DFT results

r2SCAN run on RhAl (space group Pm-3m), free-standing 1.05 nm thick (110) film, 5 atomic planes, ordered array of 8 Cl adatoms per nm² on the upper surface (remark: not checked against measurements; the adsorbed atoms are so close that they probably repel and overlap) finished: chlorine adsorption energy ΔE_ads per adatom (referenced to ½ Cl₂, negative if favorable, without zero-point correction) = -1.83 eV
r2SCAN run on RuAl (space group Pm-3m), free-standing 0.63 nm thick (110) film, 3 atomic planes, ordered array of 7.9 Cl adatoms per nm² on the upper surface (remark: not checked against measurements; magnetic here, unlike the bulk, perhaps spuriously; the adsorbed atoms are so close that they probably repel and overlap) finished: chlorine adsorption energy ΔE_ads per adatom (referenced to ½ Cl₂, negative if favorable, without zero-point correction) = -2.11 eV
r2SCAN run on MoSi₂ (space group I4/mmm), free-standing 0.59 nm thick (101) film, 6-atomic-layer slab, Si-terminated on both sides, unrelaxed spacing of 0.99 Å to the subsurface Mo layer, ordered Cl adlayer of 7.4 atoms/nm² on the top surface (remark: not checked against measurements; the adsorbed atoms are so close that they probably repel and overlap) finished: chlorine adsorption energy ΔE_ads per adatom (referenced to ½ Cl₂, negative if favorable, without zero-point correction) = -2.47 eV
r2SCAN run on Ir (space group Fm-3m), free-standing 1.16 nm thick (100) film, 6 atomic planes, ordered array of 6.7 Cl adatoms per nm² on the upper surface (remark: not checked against measurements) finished: chlorine adsorption energy ΔE_ads per adatom (referenced to ½ Cl₂, negative if favorable, without zero-point correction) = -2.09 eV